Simulation summary

formula	space group	case	theory	remark	result
α-O	C2/m	at 4.5 GPa	HSE06+D3(BJ)	-	highest spin moment of any atom 0.830 Bohr magnetons
Mg2Mn2S3Se	R3m	-	SOGGA	not the ground state	highest spin moment of any atom 4.282 Bohr magnetons
1T-VSe2	P-3m1	-2% uniaxial strain along [0001]	HSE12s	-	highest spin moment of any atom 1.793 Bohr magnetons
IrWO4	I41md	-	HSE12s	-	highest spin moment of any atom 0.572 Bohr magnetons
Ba2ErBiO6	Fm-3m	cell parameters taken from Ba2ErSbO6	sX-LDA	doubtful: the run may have ended in a false, metastable or unconverged electronic or spin state	highest spin moment of any atom 3.622 Bohr magnetons
InFeCl6	P-1	-	GGA-PBEsol	doubtful: the result may have an error that comes from the set-up or the analysis	highest spin moment of any atom 3.786 Bohr magnetons
BaNi2Sn2O7	I4/mmm	-	HSE06	not the ground state	highest spin moment of any atom 1.755 Bohr magnetons
ZrMn2O6	P-31m	P = 5 GPa	r²SCAN	not the ground state	highest spin moment of any atom 2.591 Bohr magnetons
Cs2MoOF5	I4mm	(001) plane strained biaxially by -1.2%	GGA-PBEsol	-	highest spin moment of any atom 0.505 Bohr magnetons; E(ε) − E(0) 0.436 meV per atom; direction-averaged in-plane stress σip (positive for tension) -0.279 GPa
RuAlCl6	R-3m	-	r²SCAN	not the ground state	highest spin moment of any atom 0.756 Bohr magnetons
CoAlF5	Immm	-	r²SCAN	-	highest spin moment of any atom 2.678 Bohr magnetons
Tl2VF6	Fm-3m	uniaxial ε_[111] = +1.6%, ε⊥ = 0	PBEsol+SOC	-	highest spin moment of any atom 0.961 Bohr magnetons; largest magnitude of the atomic orbital moment μL 0.069 Bohr magnetons
In2Ni2Te	P-6m2	-	HSE12s	-	highest spin moment of any atom 0.766 Bohr magnetons
CuNiGe3O8	Cm	-	PBEsol+U	-	highest spin moment of any atom 1.815 Bohr magnetons
CaIrPtO6	P312	-	r2SCAN+rVV10	-	highest spin moment of any atom 1.161 Bohr magnetons
VNbO4	Cmm2	-	HSE06	-	highest spin moment of any atom 1.633 Bohr magnetons